- SrRuBi2 (C2/m), neutral Bi vacancy (8-fold site), 32-atom cell: DFT (PBEsol) (remark: doubtful) electronic density of states near the Fermi level (within about 0.4 eV) 0.473 states/eV per atom
- VMoS2Te2 (P-6m2): r2SCAN meta-GGA (remark: doubtful) electronic density of states near the Fermi level (within about 0.4 eV) 0.514 states/eV per atom, spin polarization near the Fermi level 2.64 %